formula; system; theory; remark; result
clean α-Al₂O₃(0001); "F atom (bonded to C; one of 3 alike) of intact adsorbed CF4, coverage = 0.73/nm2"; r2SCAN+rVV10; -; "interatomic distance between bonded F and C atoms 1.30 Å; height above the topmost non-hydrogen atom of the adsorbate-free surface 2.6 Å"
bare Ir(111) slab; "F atom (bonded to C; one of 2 alike) of intact adsorbed CF2, coverage = 0.98/nm2"; r2SCAN+rVV10; -; "interatomic distance between bonded F and C atoms 1.36 Å; height above the topmost non-hydrogen atom of the adsorbate-free surface 2.5 Å"
amorphous InGaZnO₄ with 6.9 OH groups/nm²; "F atom (bonded to C; one of 2 alike) of intact adsorbed CF2, coverage = 0.86/nm2"; r2SCAN+rVV10; "one small patch, and a learned potential made the glass; the surface is metastable, as it has a lower form; a bond of the surface opens"; "interatomic distance between bonded F and C atoms 1.38 Å; height above the topmost non-hydrogen atom of the adsorbate-free surface 1.3 Å"
gaseous tetrafluoroethylene (C2F4); "F atom (bonded to C; one of 4 alike), isolated gas-phase molecule"; r2SCAN+rVV10; -; interatomic distance between bonded F and C atoms 1.32 Å
β-Si₃N₄ (0001) facet functionalized with NH₂ at 6.0/nm² and NH at 6.0/nm²; "F atom (bonded to C; 2.2 Å above the adsorbate-free surface's top heavy atom; one of 3 alike) of intact adsorbed hexafluoroacetylacetone (enol), coverage = 0.67/nm2"; r2SCAN+rVV10; at best metastable, as a reacted form is lower; interatomic distance between bonded F and C atoms 1.35 Å
bare Mo(110) slab; "F atom (in C4F4; bonded to C, and to Mo of the surface; one of 2 alike) of reacted hexafluorobutadiene (split into C4F4 (on Mo) and 2 × F (on Mo)), coverage = 0.89/nm2"; r2SCAN+rVV10; other products may be lower; "interatomic distance between bonded F and C atoms 1.51 Å; F–Mo bond length to the surface 2.24 Å; height above the topmost non-hydrogen atom of the adsorbate-free surface 2.2 Å"
pristine NiAl(110); "F atom (bonded to C; one of 6 alike) of intact adsorbed hexafluoroacetylacetone (enol), coverage = 1.08/nm2"; r2SCAN+rVV10; -; "interatomic distance between bonded F and C atoms 1.34 Å; height above the topmost non-hydrogen atom of the adsorbate-free surface 2.9 Å"
hydroxylated anatase TiO2(001), with 4.7 terminal OH per nm²; "F atom (in C2F3O2; bonded to C; one of 3 alike) of the adsorbed product of the step OH* + CF3COOH → O2CCF3* + H2O, coverage 0.78 per nm²"; r2SCAN+rVV10; "the real surface's full reconstruction is left out; the product may have lower forms"; "interatomic distance between bonded F and C atoms 1.33 Å; height above the topmost non-hydrogen atom of the adsorbate-free surface 2.8 Å"
hydroxylated monoclinic HfO₂(1̄11) surface (2.3 terminal OH/nm², 2.3 bridging OH/nm²); "F atom (bonded to C, and to Hf of the surface; one of 2 alike) of intact adsorbed octafluorocyclobutane, coverage = 0.76/nm2"; r2SCAN+rVV10; -; "interatomic distance between bonded F and C atoms 1.34 Å; F–Hf bond length to the surface 2.70 Å; height above the topmost non-hydrogen atom of the adsorbate-free surface 0.7 Å"
pristine AlN(101̄0); "F atom (in CF; bonded to C) of reacted CF2 (split into CF (on Al and N) and F (on Al)), coverage = 1.08/nm2"; r2SCAN+rVV10; other products may be lower; "interatomic distance between bonded F and C atoms 1.37 Å; height above the topmost non-hydrogen atom of the adsorbate-free surface 1.9 Å"
gaseous trifluoroiodomethane (CF3I); "F atom (bonded to C; one of 3 alike), isolated gas-phase molecule"; r2SCAN+rVV10; -; interatomic distance between bonded F and C atoms 1.33 Å
bare TiN(100); F atom (bonded to C) of intact adsorbed CF3COOH, coverage 0.86 per nm²; r2SCAN+rVV10; at best metastable, as a reacted form is lower; "interatomic distance between bonded F and C atoms 1.32 Å; height above the topmost non-hydrogen atom of the adsorbate-free surface 3.9 Å"